DFT results

Calculations on C2H6Zn [P21/c] with r²SCAN+D3(BJ)-ATM+SOC (remark: doubtful) yield a mh* (harmonic average over directions) of 2.545 m₀. With MS-PBEl, we obtain for Cs₂I₆LiY [Fm-3m, #225] (+1% uniaxial strain along [110]) (remark: doubtful) a mh* (harmonic average over directions) of 1.108 m₀. Calculations on C₂₀H₁₀I₈O₄ [P-1, #2] with TASK yield a mh* (harmonic average over directions) of 1.759 m₀. Calculations on MoO₁₂Sc₆ [R-3, #148] with PBEsol yield a mh* (harmonic average over directions) of 1.085 m₀, a shear modulus (VRH average) of 75.82 GPa, a polycrystalline Young's modulus (Hill) of 198.8 GPa, an elastic stiffness c11 of 261.7 GPa and an elastic stiffness c12 of 137.6 GPa. With r²SCAN, we obtain for AgLi₂Na₂Rb₃Te₄ [Fmm2, #42] a mh* (harmonic average over directions) of 0.711 m₀. Calculations on C12H8AgN5O3 [C2] with rVV10 yield a mh* (harmonic average over directions) of 3.624 m₀. Calculations on y-yttrium pyrosilicate with PBEsol yield a mh* (harmonic average over directions) of 4.236 m₀. With r²SCAN+D3(BJ), we obtain for GeI3F [Pnma] (at 4.5 GPa) a mh* (harmonic average over directions) of 0.764 m₀. Calculations on C8H6Se2 [P21/c] (on the lattice of C8H6S2) with TASK yield a mh* (harmonic average over directions) of 3.199 m₀. Calculations on MoSe₄Te₄W₃ [Cm, #8] (-1% uniaxial strain along [100]) with rev-vdW-DF2 yield a mh* (harmonic average over directions) of 1.247 m₀, a strain energy Es of 0.384 meV per atom and a stress along the uniaxial loading direction (positive for tension) of -0.458 GPa. With PBEsol+D3(BJ), we obtain for antimony pentachloride (SbCl₅) [P6₃/mmc, #194] (remark: doubtful) a mh* (harmonic average over directions) of 4.828 m₀. With r²SCAN, we obtain for MgPb₂SeTe₂ [I4/mmm, #139] a mh* (harmonic average over directions) of 0.155 m₀. With PBEsol, we obtain for CrO₈Rb₃ [I-42m, #121] (remark: doubtful) a mh* (harmonic average over directions) of 7.881 m₀. With rSCAN, we obtain for BrI [Cmcm, #63] (-2% biaxial strain in the (001) plane) (remark: doubtful) a mh* (harmonic average over directions) of 1.456 m₀. With rev-vdW-DF2, we obtain for magnesium cyanamide (MgCN₂) [R-3m, #166] a mh* (harmonic average over directions) of 1.193 m₀. Calculations on C₈H₈I₄ [P2₁/c, #14] (+2% uniaxial strain along [010]) with r²SCAN yield a mh* (harmonic average over directions) of 1.322 m₀. Calculations on BBe₂Br₂KO₃ [R32, #155] with r²SCAN yield a mh* (harmonic average over directions) of 1.567 m₀. Calculations on Cs₂PbTe₂ [Ibam, #72] (-1.2% biaxial strain in the (001) plane) with HSE06 (remark: doubtful) yield a mh* (harmonic average over directions) of 0.997 m₀. Calculations on CdMgSe₄Zn₂ [I-42m, #121] with LDA yield a mh* (harmonic average over directions) of 0.255 m₀. With PBEsol+D3, we obtain for tetrachloromethane (CCl₄) [Fdd2, #43] (remark: doubtful) a mh* (harmonic average over directions) of 5.309 m₀. With SCAN+rVV10, we obtain for ordered Cs₁.₅Rb₀.₅Se [P-4m2, #115] a mh* (harmonic average over directions) of 2.045 m₀. With rVV10, we obtain for Al₂C₆Cl₁₀N₂S₄ [P-1, #2] a mh* (harmonic average over directions) of 2.660 m₀. With LDA, we obtain for CsSe₃ [P-1, #2] (+0.8% uniaxial strain along [001]) a mh* (harmonic average over directions) of 2.157 m₀. With SG4, we obtain for silicon dioxide (SiO₂) [P2₁/c, #14] (remark: doubtful) a mh* (harmonic average over directions) of 2.806 m₀.